First-principles data

PBEsol+DMFT gives Ga substituting for S (site 2 of 3) in V5S8 [C2/m] (3.12% Ga) a largest local d moment surviving at long times in the paramagnet of 1.962 μB and a largest instantaneous d-shell moment m_inst of 2.412 μB.
PBEsol+DMFT gives the Si(P) defect in monoclinic FePS [P21/c, No. 14] (25% Si) a largest local d moment surviving at long times in the paramagnet of 0.580 μB and a largest instantaneous d-shell moment m_inst of 1.770 μB.
PBEsol+DMFT predicts that a neutral Al-on-Mn antisite in MnPdAl2 [P4/mmm] (32-atom cell) has a largest local d moment surviving at long times in the paramagnet of 2.449 μB and a largest instantaneous d-shell moment m_inst of 2.904 μB.
PBEsol+DMFT gives the Zr(Ti) defect in cubic CoCrTi2 [Fm-3m, No. 225] (1 in 16) (remark: doubtful: the result may owe much to the strain of another method's geometry) a largest local d moment surviving at long times in the paramagnet of 1.171 μB and a largest instantaneous d-shell moment m_inst of 2.244 μB.